At the r2SCAN meta-GGA level, NbWO5Br (P21) shows a heat of formation of -2.3 eV atom⁻¹.

At the r2SCAN+rVV10 level, CuYPbS₃ (Pnma) shows a heat of formation of -1.3 eV atom⁻¹.

According to r2SCAN meta-GGA, LaBaNa₃O₄ (Cm) has a heat of formation of -2.3 eV atom⁻¹.

At the HSE06 hybrid DFT level, ThNF (R3̄m) shows a heat of formation of -3.0 eV atom⁻¹.

At the r2SCAN meta-GGA level, Cd2B3O6 (I-43m) shows a heat of formation of -2.2 eV atom⁻¹.

At the r2SCAN+D4 level, kyawthuite (BiSbO₄) (C2/c) shows a heat of formation of -1.6 eV atom⁻¹.

At the HSE06+D3 level, Pb₂TlO₂Br (P4mm) shows a heat of formation of -1.0 eV atom⁻¹.

According to r2SCAN meta-GGA, LiMo6S8 (P1) has a heat of formation of -0.9 eV atom⁻¹.

According to r2SCAN meta-GGA, rock-salt ThAs has a heat of formation of -1.6 eV atom⁻¹.

According to r2SCAN meta-GGA, half-Heusler AlLiSi has a heat of formation of -0.3 eV atom⁻¹.

According to r2SCAN meta-GGA, LaLiNH (P3m1) has a heat of formation of -0.8 eV atom⁻¹.

According to r2SCAN meta-GGA, TlCsF₂ (P2₁/m) has a heat of formation of -2.3 eV atom⁻¹.